First-principles data

| formula | space group | method | remark | E_form [eV atom⁻¹] |
|---|---|---|---|---|
| ZrCo5NiSi6 | Cmm2 | LAK | doubtful: it includes the strain energy of another functional's geometry | -0.3 |
| Zr2TaS5Te | Cm | r2SCAN+D3(BJ) | - | -1.5 |
| monoclinic Bi₂CaO₄ | C2/m | mBEEF | - | -1.8 |
| monoclinic HfMoSe₈Sn₂ | C2/m | DFT (LDA) | not the ground state; doubtful: it includes the strain energy of another functional's geometry | -0.5 |